DFT results

wurtzite zinc monosulfide, starting from the wurtzite structure / Stillinger-Weber (force field) / energy relative to the P63mc (form 1) structure: -0.01 meV/atom